Simulation summary

crystal & system & theory & remark & C_Q(¹⁷O) [MHz] \\
\hline
amorphous InGaZnO4 cooled from the melt at 270 K/ps & O atom (bonded to 1 In and 3 Zn; 2.70 Å from the defect) at an O vacancy holding one H (charge +1; as H on metal; the missing O was bonded to 2 In, 1 Ga and 1 Zn; nearest metals Ga at 1.8 Å, In at 2.2 Å, In at 2.3 Å, Zn at 2.4 Å and In at 3.6 Å) & HSE06 on r²SCAN geometries & such values missed their lab check; a learned potential made the glass & 3.14 \\